DFT results

Mg2RhIn in Cmcm, no. 63 | SevenNet-0 (machine-learned potential) | E_form -0.4 eV atom⁻¹
Co2PtNi3Al6 in P2/m, no. 10 | HSE06 (remark: doubtful: it includes the strain energy of another functional's geometry) | E_form -0.8 eV atom⁻¹
ScWO4 in Cmmm, no. 65 | HSE06 (remark: doubtful: it includes the strain energy of another functional's geometry) | E_form -2.7 eV atom⁻¹
Ca2Ir2Ni in Immm, no. 71 | r2SCAN | E_form -0.4 eV atom⁻¹